Calculated properties

## hexagonal ZnO (space group P6₃mc), cobalt on the zinc site at the (101̄0) inversion domain boundary (IDB*), defect charge of 0
r²SCAN results
remark: not checked against measurements
ΔE_seg (site adjacent to the fault plane, nearest position, negative = segregation favored): -0.009 eV

## dissociative electron capture by gaseous C₂F₃Br to give CFBrCF + F⁻, parent molecule: bromotrifluoroethylene
CCSD(T)//ωB97X-D3(BJ) results
remark: not checked against measurements
thermochemical onset at 0 K: 2.04 eV

## polar orthorhombic (Pca21) Hf0.25Zr0.75O2 with Ge on 6.25% of the cation sites, stress-free, one quasi-random Zr23Hf7Ge2O64 cell, uniform polarization reversal with oxygen crossing the cation planes, through Pbcm
r²SCAN results
remark: the same calculation in r2SCAN+rVV10 missed its lab check; real films switch at far lower fields
intrinsic coercive field for forward switching, from the steepest slope of the energy path: 18.1 MV/cm
ideal coercive field from the steepest point of the switching energy profile, backward: 18.2 MV/cm

## elementary step SiH₃SiH₂SiH₂* → SiH₃SiH₂* + SiH₂* over silicon-terminated ZrSi₂(021) indexed with c < a < b
harmonic transition-state theory on r2SCAN+rVV10//rev-vdW-DF2 results
remark: the same calculation in rev-vdW-DF2 missed its lab check on barriers
log10(k_f/s⁻¹) at 200 °C: 5.7
log10(k_f/s⁻¹) at 300 °C: 7.0
log10(k_f/s⁻¹) at 400 °C: 7.9
log10(k_rev/s⁻¹) at 300 °C, per site at unit coverages: 1.2

## amorphous Ga-Zn oxide (Ga:Zn = 1:5), O atom (bonded to 2 Ga and 2 Zn; 3.24 Å from the defect) at an O vacancy (charge +2; the missing O was bonded to 4 Zn; nearest metals Zn at 2.4 Å, Zn at 2.5 Å, Zn at 2.5 Å, Zn at 2.7 Å and Zn at 3.6 Å)
HSE06 on r2SCAN geometries results
remark: such values missed their lab check; a learned potential made the glass
¹⁷O NMR quadrupolar coupling parameter C_Q: 3.12 MHz

## monoclinic (P21/c) Hf0.5Zr0.5O2 with Y on 6.25% of the cation sites and compensating vacancies on 1.56% of the O sites, clamped to the polar phase's (111) plane at +3% biaxial strain, in its own lowest orientation, one quasi-random Hf15Zr15Y2O63 cell
HSE06 on r2SCAN+rVV10 geometries results
remark: not checked against measurements
total energy relative to the ferroelectric orthorhombic (Pca2_1) film: -37.6 meV per formula unit

## Ti(N(CH3)2)2Cl adsorbed on N/Ti-terminated TiN(100)
rev-vdW-DF2 results
nearest surface N distance from adsorbate Ti: 1.96 Å
shortest Ti-Ti bond length at the adsorbate/surface interface: 2.73 Å
nearest surface Ti distance from adsorbate N: 2.28 Å
nearest surface Ti distance from adsorbate Cl: 2.77 Å
d_max(Ti-N) within the adsorbate: 2.03 Å
d_max(C-N) within the adsorbate: 1.47 Å

## hydrogen interstitial defect in a-In-Ga-O, In/Ga = 3/1, 180-atom model no. 6
HSE06 + transition-state theory with r2SCAN prefactors results
remark: a learned potential made the glass; the activation energy is too high, to judge by measurements
E_a from an Arrhenius fit of the defect diffusivity over 100–400 °C, charge state +1: 0.92 eV
log10 of the pre-exponential factor of the diffusion coefficient in cm²/s, q = +1, from 100 to 400 °C: -2.7

## amorphous multicomponent oxide with In, Ga and Zn cations in a mole ratio of 1:3:2, O atom (bonded to 1 Ga and 2 Zn; 3.00 Å from the defect) at an O vacancy holding two H (charge 0; as two H on metals; the missing O was bonded to 2 In and 1 Ga; nearest metals In at 1.8 Å, Ga at 1.8 Å, In at 2.3 Å, Ga at 3.1 Å and Ga at 3.2 Å)
HSE06 on r2SCAN geometries results
remark: such values missed their lab check; a learned potential made the glass
¹⁷O NMR quadrupolar coupling parameter C_Q: 4.77 MHz

## MoO2Cl2 adsorbed on amorphous HfO2 with 6.7 F per nm², coverage 0.84 per nm², reacted: split into MoO2Cl (on Hf and O) and Cl (on Hf), 1 Mo-Cl bond opened
HSE06-D3//r2SCAN+rVV10 results
remark: not checked against measurements; one small patch, and a learned potential made the glass; the surface is metastable, as it has a lower form; other products may be lower
adsorption energy of the reacted state relative to the gas-phase molecule (negative if exothermic): -1.72 eV

## BBr₂ + CH₃Br abstraction channel of the gas-phase BBr₃ + CH₃ reaction
transition-state theory with Eckart tunneling on r2SCAN-D4//ωB97X-D3(BJ) results
log₁₀ of the second-order rate constant (cm³ molecule⁻¹ s⁻¹) in the infinite-pressure limit at 100 °C: -26.6
log₁₀ of the second-order rate constant (cm³ molecule⁻¹ s⁻¹) in the infinite-pressure limit at 200 °C: -23.6
log₁₀ of the second-order rate constant (cm³ molecule⁻¹ s⁻¹) in the infinite-pressure limit at 300 °C: -21.7
log₁₀ of the second-order rate constant (cm³ molecule⁻¹ s⁻¹) in the infinite-pressure limit at 400 °C: -20.4

## monoclinic InGaZnO₄ (space group P2/m), Si dopant on a Ga site next to a N dopant on an O site, cation-ordered structure, lowest-energy configuration for each charge state
HSE06 results
remark: not checked against measurements
(+/2+) thermodynamic transition level above the valence band edge: 0.72 eV
shift per unit pressure of the (+2/+1) defect level measured from the valence band edge, E_T − E_V: -32 meV/GPa
∂(E_CBM − ε(+2/+1))/∂P: 55 meV/GPa